First-principles data

compound, symmetry, case, theory, remark, result
the gas-phase reaction Hf(NMe2)4 + H2O → Hf(NMe2)3(OH) + HNMe2, -, -, PBE0-D3(BJ), -, magnitude of the transition state's imaginary frequency 294 cm-1; O-H distance in the transition state (breaking bond) 1.081 Å; Hf-N distance in the transition state (breaking bond) 2.202 Å; N-H distance in the transition state (forming bond) 1.482 Å; Hf-O distance in the transition state (forming bond) 2.356 Å
am-InGaZnO4, -, "O atom (bonded to 1 In, 2 Ga and 1 Zn; 2.90 Å from the defect) at an O vacancy holding one H (charge +1; as H on metal; the missing O was bonded to 2 Ga and 1 Zn; nearest metals Ga at 1.8 Å, Zn at 1.8 Å, Ga at 2.9 Å, Zn at 3.8 Å and Ga at 3.9 Å)", r2SCAN, such values missed their lab check; a learned potential made the glass, quadrupole coupling C_Q of ¹⁷O 3.25 MHz; field-gradient asymmetry η 0.38
"antipolar orthorhombic (Pbca) Hf0.5Zr0.5O2 with Y on 6.25% of the cation sites, Ce on 3.12% of the cation sites and compensating vacancies on 1.56% of the O sites", -, "stress-free, one quasi-random Zr15Hf14Y2CeO63 cell", r²SCAN+rVV10, -, mean Bader charge of Y 2.25 e; mean Bader charge of Hf 2.73 e; mean Bader charge of Zr 2.69 e; mean Bader charge of Ce 2.37 e; mean Bader charge of O -1.35 e
amorphous Al2O3 with an unpassivated surface, -, "reaction Al* + 3 HCl(g) + 2 pyridine(g) → Al vacancy holding 3 H + AlCl3(py)2(g) (py = pyridine) at a top Al atom (originally bonded to 3 O), 1.11 nm² cell", ωB97M-V//r²SCAN+rVV10, not checked against measurements; one patch of a glass that a learned potential made, overall reaction energy per atom removed -4.48 eV
monoclinic HfO2, P21/c, "interstitial C, charge +1, spin 1/2, about C1 symmetry, nucleus: Hf with 7 O at 2.03 to 2.22 Å, 3.0 Å from the atom with the most spin", r²SCAN on HSE06 geometries, the isotropic part lacks core polarization, isotropic ¹⁷⁷Hf hyperfine coupling a 33.9 MHz; axial ¹⁷⁷Hf hyperfine coupling b (A∥ = a + 2b) 1.91 MHz
alpha-quartz SiO2, P3221, "Nb on Si's site, charge +1, atom: O with 1 Si at 1.65 Å and 1 Nb at 1.83 Å, 1.8 Å from the defect", r²SCAN ΔSCF, such values missed their lab check, core-level O 1s binding-energy shift (relative to the perfect crystal) 0.97 eV; initial-state part of the O 1s shift (relative to the perfect crystal) 1.91 eV; final-state (screening) part of the O 1s shift (relative to the perfect crystal) -0.94 eV
an O vacancy near the interface of Hf0.5Zr0.5O2/SiO2 on Si(001), -, "0.1 Å into the amorphous SiO2 from interface 1, the upper (001) face of Si against SiO2, at a site bonded to 2 Si", r2SCAN, one site in one model; shallow levels aren't counted, stable charge across the gap of Si 0.00 e
the coincidence interface of Al3Sc(111) with N-terminated WC-type TaN(0001), -, "matched at 1:4 surface cells, rotated by 0°, TaN strained by -1.6% and -1.6%", r²SCAN+rVV10, the same calculation in r2SCAN missed its lab check; an idealized interface; its electronic or magnetic state is unsure; the parted face is only metastable, work of adhesion 6.11 J/m²
beta-Si3N4, "P63/m, No. 176", "Al dopant on a Si site adjacent to a vacant N site, charge +1, spin 1/2, on the N site with 3 Si at a mean 1.73 Å, about Cs symmetry", DD-PBE0 on HSE06 geometries, this charge is never the stable one, net spin on all the Al atoms 0.09 electrons; net spin on all the N atoms 0.35 electrons; net spin on all the Si atoms 0.56 electrons
4H-SiC, -, "Al dopant on a Si site, on the 2b site with 4 C neighbours at a mean 1.89 Å", r2SCAN, -, unpaired electrons (charge 0) 1; unpaired electrons (charge -1) 0.0
am-In2O3, -, "O atom (neighbours In at 2.17 Å (which has 5 O), In at 2.22 Å (5 O), In at 2.28 Å (4 O), In at 2.32 Å (6 O); 3.64 Å from the defect) at an O vacancy (charge 0; the missing O was bonded to 3 In; nearest metals In at 1.5 Å, In at 1.8 Å, In at 3.0 Å, In at 3.6 Å and In at 3.7 Å)", r²SCAN with a full core hole, such values missed their lab check; a learned potential made the glass, shift of the onset of the O K-edge absorption (relative to the same atom without the defect) -0.33 eV; shift of the centroid of the O K-edge absorption (relative to the same atom without the defect) -0.16 eV
gas-phase reaction Ti(N(CH3)2)4 + Si(NH2)4 → Ti(NHSi(NH2)3)(N(CH3)2)3 + HN(CH3)2, -, second reactant: a molecular model of an amino group; surface modeled: silicon nitride, transition-state theory with Eckart tunneling on r²SCAN-D4//ωB97X-D3(BJ), "not checked against measurements; another of the model's groups binds in the highest saddle, which may lie too low", "log10 of the rate constant in cm³ molecule⁻¹ s⁻¹ (100 °C, high-pressure limit) -21.5; log10 of the rate constant in cm³ molecule⁻¹ s⁻¹ (200 °C, high-pressure limit) -20.5; log10 of the rate constant in cm³ molecule⁻¹ s⁻¹ (300 °C, high-pressure limit) -19.9; log10 of the rate constant in cm³ molecule⁻¹ s⁻¹ (400 °C, high-pressure limit) -19.3"